Computed values

We ran TASK on B19 MoRh [Pmma] (remark: not checked against measurements; the lattice has imaginary phonons at 295 K in one or more functionals) and found that its Sharvin conductance per unit area through the (001) plane is 0.987 ×10¹⁵ S/m², its Sharvin conductance per unit area through the (100) plane is 1.08 ×10¹⁵ S/m², its Sharvin conductance per unit area through the (010) plane is 1.30 ×10¹⁵ S/m², its Sharvin conductance per unit area through the (110) plane is 1.32 ×10¹⁵ S/m², its Sharvin conductance per unit area through the (101) plane is 1.11 ×10¹⁵ S/m² and its Sharvin conductance per unit area through the (011) plane is 1.26 ×10¹⁵ S/m².

When a surface Ru atom (bonded to 6 Al and 4 Ru, and to Cl of the adsorbate; level with the adsorbate-free surface's top heavy atom; one of 3 alike) beside reacted SnCl4 (split into Cl2Sn (on Ru) and 2 × Cl (on Al and Ru)) on bare RuAl(110) (coverage 1.00 per nm²) is calculated with r²SCAN ΔSCF on r²SCAN+rVV10 geometries (remark: its lab check passed, but had no case like this; other products may be lower), the ruthenium 3d5/2 core-electron binding energy shift (ΔCEBE) from the same level in the substrate is -0.03 eV, the initial-state contribution to the Ru 3d5/2 core-level shift relative to the substrate peak is 0.10 eV and the core-hole screening contribution to the Ru 3d5/2 BE shift relative to the substrate signal is -0.13 eV.

We ran DFT (r2SCAN) on an O atom (bonded to 1 In and 3 Zn; 2.66 Å from the defect) at an O vacancy holding one H (charge -1; as H on metal; the missing O was bonded to 1 In, 1 Ga and 1 Zn; nearest metals In at 1.7 Å, Ga at 1.8 Å, Zn at 2.1 Å, Zn at 2.8 Å and Ga at 3.1 Å) in amorphous InGaZnO$_4$ cooled from the melt at 3 K/ps (remark: not checked against measurements; a learned potential made the glass; metals trap two of the electrons, and in HSE06 such forms are almost never as stable as charge +1; without the cell's charged background, about 0.2 eV higher per unit of positive charge; with the core hole its sign may differ) and found that its initial-state O 1s core-level binding energy shift relative to the O average in the defect-free film is -0.17 eV and its O 1s BE shift (initial state only, same atom, defective minus pristine) is -0.40 eV.

When one impact of a neutral 6.8 eV Xe atom on clean Pt(111) (projectile launched 45° from the normal, aimed to miss one top-layer platinum atom by 1.59 Å and another by 1.69 Å, 0 K substrate) is calculated with r²SCAN molecular dynamics (remark: not checked against measurements; one trajectory, not a mean), the residual broken-bond count in the slab is 0.00.